Simulation summary

Zr2AuIn2 [P4_2/mmc, No. 131] by r²SCAN => E_f -0.48 eV per atom
CaCrC [P6_3/mmc, No. 194] by r²SCAN => E_f 0.22 eV per atom
LiNbO3-type ZnSnO3 [R3c] by HSE06 => E_f -1.59 eV per atom
AuTaO4 [P2_1/m, No. 11] by r²SCAN => E_f -1.89 eV per atom
FeB2 [R-3m] by r²SCAN => E_f -0.10 eV per atom
SnBi [P-3m1, No. 164] by r2SCAN+rVV10 => E_f 0.06 eV per atom
ZnAl2Te4 [P2, No. 3] by r2SCAN+rVV10 => E_f -0.48 eV per atom
CoF2 [Pbca] by r2SCAN+U => E_f -2.32 eV per atom; vs experiment: CoF2 (P42/mnm): formation enthalpy = -159 kcal/mol (single crystal, 298 K)
YCo4Ga8 [I4/mmm, No. 139] by r²SCAN => E_f -0.29 eV per atom
MgHf2O5 [Pnma, No. 62], spin polarisation off by r²SCAN => E_f -3.53 eV per atom
IrWSe5 [P1, No. 1] by r2SCAN+rVV10 => E_f -0.41 eV per atom
Ba2Zn4Mn2As2Te5 [P-3m1] by r2SCAN+rVV10 => E_f -0.75 eV per atom
HgMnTe [P4/nmm, No. 129] by HSE06 => E_f -0.46 eV per atom
CsInI4 [P21/c] by HSEsol => E_f -1.02 eV per atom
Cu2ZnGe2 [P-3m1] by r²SCAN => E_f -0.02 eV per atom
SbNS2F6 [C2/m, No. 12] by r2SCAN+rVV10 => E_f -1.66 eV per atom